Calculated properties

crystal  space group  case  theory  remark  result
Ca<sub>2</sub>TiRh<sub>4</sub>As<sub>3</sub>  P-4m2  Rh<sub>As</sub>[0] center (5-fold site), supercell size: 30 atoms  r2SCAN+SOC  -  near-Fermi-level density of states (DOS, window half-width ≈ 0.4 eV) 0.552 states/eV per atom
MgAg<sub>2</sub>Al<sub>2</sub>  P-1  -  PBEsol  -  near-Fermi-level density of states (DOS, window half-width ≈ 0.4 eV) 0.279 states/eV per atom
AgCu9  Cmmm  -  HISS  -  near-Fermi-level density of states (DOS, window half-width ≈ 0.4 eV) 0.187 states/eV per atom
Ir<sub>3</sub>NiSi<sub>2</sub>  P-4m2  Ir<sub>Si</sub>[0] center, supercell size: 24 atoms  r2SCAN-L  -  near-Fermi-level density of states (DOS, window half-width ≈ 0.4 eV) 0.645 states/eV per atom
TaW<sub>3</sub>Se<sub>5</sub>Te<sub>3</sub>  P3m1  V<sub>Te</sub>[0] center (site 1 of 3), supercell size: 48 atoms  r2SCAN+rVV10  doubtful: the cells may differ in a second way, such as a distortion that only some of them made, so their differences needn't come from the stated change  near-Fermi-level density of states (DOS, window half-width ≈ 0.4 eV) 0.275 states/eV per atom
Ti<sub>2</sub>W<sub>5</sub>  R-3m  -  MS-B86bl  -  near-Fermi-level density of states (DOS, window half-width ≈ 0.4 eV) 0.827 states/eV per atom
V5P3  P63/mcm  -  HSE06  -  near-Fermi-level density of states (DOS, window half-width ≈ 0.4 eV) 0.571 states/eV per atom
MgRh<sub>2</sub>In  Fm-3m  -  OFR2  -  near-Fermi-level density of states (DOS, window half-width ≈ 0.4 eV) 0.354 states/eV per atom
MoSi2-type Cr<sub>2</sub>Al  -  Ca<sub>Cr</sub> center, substitution level 1/18  HSEsol  -  near-Fermi-level density of states (DOS, window half-width ≈ 0.4 eV) 0.432 states/eV per atom
Ba<sub>2</sub>Ir<sub>2</sub>SO<sub>3</sub>  Pm  -  LAK  -  near-Fermi-level density of states (DOS, window half-width ≈ 0.4 eV) 0.342 states/eV per atom
Mg5Ag2Zn  Pbam  Li substituting for Zn, 1 in 4  r2SCAN  -  near-Fermi-level density of states (DOS, window half-width ≈ 0.4 eV) 0.276 states/eV per atom
Sc<sub>4</sub>Nb<sub>6</sub>Ge<sub>5</sub>As  Cm  near pair  r2SCAN+rVV10  -  near-Fermi-level density of states (DOS, window half-width ≈ 0.4 eV) 0.497 states/eV per atom; defect pairing energy (negative when pairing is favourable) -0.176 eV
HfTi4N4  I4/m  -  HSE06  -  near-Fermi-level density of states (DOS, window half-width ≈ 0.4 eV) 0.362 states/eV per atom
titanium disilicide (TiSi<sub>2</sub>)  P3<sub>2</sub>12  Ag<sub>Si</sub> center, substitution level 1/18  PBEsol  -  near-Fermi-level density of states (DOS, window half-width ≈ 0.4 eV) 0.522 states/eV per atom
ZrAuAl<sub>2</sub>  P4/mmm  Pt<sub>Au</sub> center, substitution level 1/8  r2SCAN+SOC  -  near-Fermi-level density of states (DOS, window half-width ≈ 0.4 eV) 0.370 states/eV per atom
IrSn<sub>2</sub>  Fm-3m  Ni<sub>Sn</sub> center, substitution level 1/16  r2SCAN  -  near-Fermi-level density of states (DOS, window half-width ≈ 0.4 eV) 0.476 states/eV per atom